isolated neutral Tc–I atom pair, lowest electronic state found, positive if the I end is positive
functional: scalar-relativistic r2SCAN
dipole moment at R = 0.8 Å: 2.80 D
dipole moment at R = 0.9 Å: 2.59 D
dipole moment at R = 1 Å: 2.31 D
dipole moment at R = 1.1 Å: 1.47 D
dipole moment at R = 1.2 Å: 1.26 D
dipole moment at R = 1.3 Å: 1.23 D